optPBE-vdW gives As2Se3 (space group R-3m) (+3.6% biaxial strain in the (0001) plane, other dimensions held) an energy difference ΔE with respect to the unstrained lattice of 22.13 meV/atom and an average in-plane normal stress (+ tensile, − compressive) of 3.796 GPa.
When unstrained Ta2Ge (phase not stated) is measured, the band gap is 0 eV (a metal, no gap). r2SCAN+SOC gives Ta2Ge (space group I4/mmm, No. 139) (keeping the Ta2Sn lattice) a calculated band gap Eg of 0.00 eV.
rVV10 predicts that InSbS3 (space group Pmn2_1, No. 31) (remark: doubtful) has a direction-averaged hole mass mh (harmonic mean) of 1.193 m_0.
r2SCAN meta-GGA gives BaSrMg (space group Imma, No. 74) a volume per atom of 48.0 Å³/atom.